First-principles data

Al10Cu2NbTaTi2 (space group #139) | hybrid DFT (HSE06) | softest optical mode frequency at q = 0 (negative if unstable) 61.04 1/cm
C5H4Br2OS2 (space group #15), P = 4 GPa | rVV10 | softest optical mode frequency at q = 0 (negative if unstable) 48.01 1/cm
C3H9Br2IO (space group #15) | DFT (PBEsol) | softest optical mode frequency at q = 0 (negative if unstable) 16.09 1/cm | relative permittivity εr (electronic contribution, averaged over directions) 3.369 | orientationally averaged refractive index in the long-wavelength limit 1.835
TiSTe (space group P2/m) | rVV10 | softest optical mode frequency at q = 0 (negative if unstable) 75.55 1/cm